First-principles data

MgZn5S4Te2 (space group R3) was studied in evGW0@r2SCAN, where its computed smallest direct gap equals 2.887 eV and its median energy of the optical transitions equals 6.975 eV.
Within HSE06 hybrid DFT, Mg3LuAl2N3O3 (space group C2/m) is found to have a computed smallest direct gap of 3.874 eV and a hole mass (harmonic mean over directions) of 0.442 m_e.
ordered Hf0.75Ti0.25S2 (space group R-3m) was studied in HSE06+D3(BJ), where its computed smallest direct gap equals 1.377 eV.
Within HSE06 hybrid DFT, ordered RbKZnSn0.5Si0.5 (space group Amm2) is found to have a computed smallest direct gap of 1.001 eV.
Within HSE06 hybrid DFT, BeCdHgS3 (space group P3m1) is found to have a computed smallest direct gap of 1.870 eV and a hole mass (harmonic mean over directions) of 0.445 m_e.
Within SCAN0, C10H8N6 (space group P21/c) (shear strain of +1.12% between the [100] and [010] directions) is found to have a computed smallest direct gap of 5.227 eV.
Within DD-RSH-CAM, Pb3Sc2O6 (space group I4/mmm) is found to have a computed smallest direct gap of 2.513 eV.
K6AsBi (space group P-6m2) ((10-10) in-plane biaxial strain of +1%, no out-of-plane cell relaxation) was studied in HSE06 hybrid DFT, where its computed smallest direct gap equals 0.489 eV, its energy relative to the unstrained cell equals 0.636 meV/atom and its mean in-plane stress, positive in tension equals 0.283 GPa.
Bi2O2Te (space group I4/mmm) was studied in HSE06 hybrid DFT, where its computed smallest direct gap equals 1.674 eV.
Within DFT-LDA, SrTe3 (space group P-421m) is found to have a computed smallest direct gap of 0.841 eV.
chalcopyrite CuGaS2 (space group I-42d) (+0.75% uniaxial strain along [100]) was studied in GW (G0W0 from r2SCAN), where its computed smallest direct gap equals 1.664 eV. Measurements on unstrained CuGaS2 (chalcopyrite, I-42d) find a band gap of 2.43 eV (direct).
Al5Ga2P6As (space group R3m) (at a pressure of 3 GPa) was studied in HSE06 hybrid DFT, where its computed smallest direct gap equals 2.906 eV.